{"formula": "ferroelectric orthorhombic hafnium(IV) oxide", "case": "La_Hf-Ta_Hf, charge -3, spin 1/2, about C1 symmetry, nucleus: O with 4 Hf at 2.13 to 2.26 Å, 3.67 Å from the atom with the most spin", "xc": "DFT-HSE06", "remark": "the electron may be partly the host's own", "Np↑ − Np↓ in the atom's PAW sphere [electrons]": 0.004}